Simulation summary

Fr2BeTe2 [#72] by r2SCAN+rVV10 → average Fr Bader charge 0.75 e, average Be Bader charge 1.52 e, average Te Bader charge -1.51 e
ZnH2P2O7 [C2/c] by DFT-r2SCAN → average Zn Bader charge 1.51 e, average H Bader charge 0.67 e, average P Bader charge 3.88 e, average O Bader charge -1.52 e
BaMgPt2Ga [#119] by DFT-r2SCAN → average Ba Bader charge 1.28 e, average Mg Bader charge 1.56 e, average Pt Bader charge -1.59 e, average Ga Bader charge 0.35 e
Fr2LiAsS4 [Cmc21] by r2SCAN+rVV10 → average Fr Bader charge 0.83 e, average Li Bader charge 0.89 e, average As Bader charge 1.23 e, average S Bader charge -0.95 e
ZrZnInGa [#47] by DFT-r2SCAN → average Zr Bader charge 1.23 e, average Zn Bader charge -0.34 e, average In Bader charge -0.31 e, average Ga Bader charge -0.59 e
BiIn2AlSe6 [#15] by r2SCAN+rVV10 → average Bi Bader charge 1.18 e, average In Bader charge 1.17 e, average Al Bader charge 2.20 e, average Se Bader charge -0.95 e
RaGa2SiS6 [P1] by DFT-r2SCAN → average Ra Bader charge 1.62 e, average Ga Bader charge 1.31 e, average Si Bader charge 2.69 e, average S Bader charge -1.15 e
NaTlIn2I8 [#119] by r2SCAN+rVV10 → average Na Bader charge 0.90 e, average Tl Bader charge 0.64 e, average In Bader charge 1.16 e, average I Bader charge -0.48 e
TiVAl6 [#123] by DFT-r2SCAN → average Ti Bader charge 0.87 e, average V Bader charge 0.29 e, average Al Bader charge -0.19 e
HfMnRhPt [#119] by DFT-r2SCAN → average Hf Bader charge 1.82 e, average Mn Bader charge 0.82 e, average Rh Bader charge -1.05 e, average Pt Bader charge -1.59 e
CsKNpF6 [#163] by r2SCAN+U → average Cs Bader charge 0.95 e, average K Bader charge 0.91 e, average Np Bader charge 2.77 e, average F Bader charge -0.77 e
Tl2PdI2Br4 [#12] by r2SCAN+rVV10 → average Tl Bader charge 0.70 e, average Pd Bader charge 0.55 e, average I Bader charge -0.18 e, average Br Bader charge -0.40 e
YScO3 (yttrium scandate) [#74] by DFT-r2SCAN → average Y Bader charge 2.22 e, average Sc Bader charge 2.08 e, average O Bader charge -1.43 e
La6InSb [P4/mmm] by DFT-r2SCAN → average La Bader charge 0.59 e, average In Bader charge -1.77 e, average Sb Bader charge -1.77 e
La(SeO3)F [#14] by DFT-r2SCAN → average La Bader charge 2.34 e, average Se Bader charge 2.05 e, average O Bader charge -1.20 e, average F Bader charge -0.80 e
PtSi64 [R-3m] by DFT-r2SCAN → average Pt Bader charge -1.42 e, average Si Bader charge 0.02 e
Ca3PdSn3 [#12] by DFT-r2SCAN → average Ca Bader charge 1.38 e, average Pd Bader charge -1.11 e, average Sn Bader charge -1.01 e
RbSe2Br6 [C2/c] by r2SCAN+rVV10 → average Rb Bader charge 0.87 e, average Se Bader charge 0.55 e, average Br Bader charge -0.33 e
HfZrRhPd [F-43m] by DFT-r2SCAN → average Hf Bader charge 1.57 e, average Zr Bader charge 1.58 e, average Rh Bader charge -1.74 e, average Pd Bader charge -1.42 e
Sr2Au4GaSn3 [#115] by DFT-r2SCAN → average Sr Bader charge 1.45 e, average Au Bader charge -1.03 e, average Ga Bader charge 0.29 e, average Sn Bader charge 0.32 e
Y6Fe2Ge [#71] by DFT-r2SCAN → average Y Bader charge 1.05 e, average Fe Bader charge -1.96 e, average Ge Bader charge -2.40 e
PbZrBr6 [#12] by r2SCAN+rVV10 → average Pb Bader charge 1.25 e, average Zr Bader charge 2.26 e, average Br Bader charge -0.59 e
Pd12PtAg3 [#123] by DFT-r2SCAN → average Pd Bader charge -0.02 e, average Pt Bader charge -0.19 e, average Ag Bader charge 0.15 e
NP-LaPdSn by DFT-r2SCAN → average La Bader charge 1.49 e, average Pd Bader charge -1.06 e, average Sn Bader charge -0.43 e
Ca2AgSi2 [C2/m] by DFT-r2SCAN → average Ca Bader charge 1.37 e, average Ag Bader charge -0.66 e, average Si Bader charge -1.04 e
SrCaAg2F6 [#14] by DFT-r2SCAN → average Ag Bader charge 0.76 e, average Sr Bader charge 1.71 e, average Ca Bader charge 1.67 e, average F Bader charge -0.82 e
BaCeBr6 [#9] by r2SCAN+rVV10 → average Ba Bader charge 1.58 e, average Ce Bader charge 2.04 e, average Br Bader charge -0.60 e
GdB4 (gadolinium tetraboride) [#127] by DFT-r2SCAN → average Gd Bader charge 1.66 e, average B Bader charge -0.42 e
Li5TcO5 [C2/m] by DFT-r2SCAN → average Li Bader charge 0.89 e, average Tc Bader charge 2.34 e, average O Bader charge -1.36 e
Eu2Ti2O7 pyrochlore by DFT-r2SCAN → average Eu Bader charge 2.08 e, average Ti Bader charge 2.38 e, average O Bader charge -1.27 e
Zr6ZnAs2 [#189] by DFT-r2SCAN → average Zr Bader charge 0.92 e, average Zn Bader charge -1.75 e, average As Bader charge -1.89 e
FeNi2 [#12] by DFT-r2SCAN → average Fe Bader charge 0.38 e, average Ni Bader charge -0.19 e